CoPt2Al2 [Imm2, #44] / PET-OMat-S (machine-learned potential) / formation energy per atom -0.5 eV per atom